First-principles data

formula, symmetry, functional, enthalpy of formation [eV/atom]
CdSbTe2Cl, C2/m, PET-MAD-S 1.6 (machine-learned potential), -0.53